Computed values

HSE06 hybrid DFT gives Hf3Ta5V4 in I4mm an enthalpy of formation of 0.10 eV/atom.
PET-MAD-S 1.6 (machine-learned potential) predicts that Cu2Ga2YZr in P-6m2 has an enthalpy of formation of -0.57 eV/atom.
PET-OMat-S+D3(BJ) (machine-learned potential) gives Ag3C6LiNa2 in R32 a mean atomic volume of 19.2 Å^3/atom.
DFT-LDA gives Mg2Cd3ZnSe6 in C222 a hole effective mass m_h* harmonically averaged over directions of 0.244 m0.